Na2 O1 Se1 in P4/mmm, neutral O monovacancy, simulation box of 32 atoms
functional: DFT (PBE)
mean outward relaxation of the nearest neighbours around the defect: 0.145 Å
maximum host-atom displacement: 0.243 Å

Au1 Cu2 I3 in P3m1, neutral Cu monovacancy (site 2 of 4), simulation box of 36 atoms
functional: DFT (PBEsol)
mean outward relaxation of the nearest neighbours around the defect: -0.082 Å
maximum host-atom displacement: 0.845 Å

In2 S6 Zn3 in P3m1, neutral In monovacancy (6-fold site), simulation box of 33 atoms
functional: r2SCAN+D3(BJ)
mean outward relaxation of the nearest neighbours around the defect: -0.056 Å
maximum host-atom displacement: 0.163 Å

Nb1 O5 Ta1 in C2/m, neutral Nb-on-Ta antisite defect, simulation box of 28 atoms
functional: DFT (PBE)
mean outward relaxation of the nearest neighbours around the defect: 0.001 Å
maximum host-atom displacement: 0.035 Å